DFT results

Formula  Case  Theory  Remark  Result
InAlP<sub>2</sub> (P-4m2) with a substitutional Ge concentration of 3.4×10²⁰/cm³ (3.12% of Al lattice sites)  ordered alloy supercell, periodic charge-neutral doping, pristine r2SCAN lattice constants, SOC not included  LAK on r2SCAN geometries  not checked against measurements  calculated mean energy of the minority-spin impurity band in the gap (above the valence band edge) 2.23 eV; calculated bottom of the minority-spin impurity band in the gap (above the valence band edge) 2.01 eV; calculated top of the minority-spin impurity band in the gap (above the valence band edge) 2.30 eV; filling of the minority-spin impurity band in the gap 1 %; share on Ge of the minority-spin impurity band in the gap 28 %; share on Ge's neighbors of the minority-spin impurity band in the gap 40 %
3C-SiC (F-43m) containing 3.0×10²¹ cm⁻³ of substitutional Tl_Si (6.25% of the Si sublattice)  neutral dopants in a periodic supercell, undoped r2SCAN lattice parameters, without SOC  LAK on r2SCAN geometries  not checked against measurements; its carriers are neither clearly free nor bound; the valence band edge is ill-defined  calculated mean energy of the minority-spin impurity band in the gap (above the valence band edge) 0.16 eV; calculated bottom of the minority-spin impurity band in the gap (above the valence band edge) -0.09 eV; calculated top of the minority-spin impurity band in the gap (above the valence band edge) 0.41 eV; filling of the minority-spin impurity band in the gap 71 %; share on Tl of the minority-spin impurity band in the gap 16 %; share on Tl's neighbors of the minority-spin impurity band in the gap 37 %
F-43m 3C-SiC with 1.56% Be occupancy of the Si site (7.6×10²⁰ cm⁻³)  regular array of uncharged dopant atoms, r2SCAN-optimized cell of the undoped host, site point group 3m, spin-orbit effects omitted  LAK on r2SCAN geometries  not checked against measurements; another form is close in energy, and other methods may prefer it  calculated mean energy of the minority-spin impurity band in the gap (above the valence band edge) 0.85 eV; calculated bottom of the minority-spin impurity band in the gap (above the valence band edge) 0.70 eV; calculated top of the minority-spin impurity band in the gap (above the valence band edge) 1.01 eV; filling of the minority-spin impurity band in the gap 0.0 %; share on Be of the minority-spin impurity band in the gap 7 %; share on Be's neighbors of the minority-spin impurity band in the gap 50 %
F-43m AlP host with carbon incorporated at 1.56% of the aluminum lattice positions (3.8×10²⁰ cm⁻³)  neutral dopants in a periodic supercell, undoped r2SCAN lattice parameters, without SOC  TASK on r2SCAN geometries  not checked against measurements  calculated mean energy of the minority-spin impurity band in the gap (above the valence band edge) 2.10 eV; calculated bottom of the minority-spin impurity band in the gap (above the valence band edge) 1.88 eV; calculated top of the minority-spin impurity band in the gap (above the valence band edge) 2.16 eV; filling of the minority-spin impurity band in the gap 3 %; share on C of the minority-spin impurity band in the gap 24 %; share on C's neighbors of the minority-spin impurity band in the gap 42 %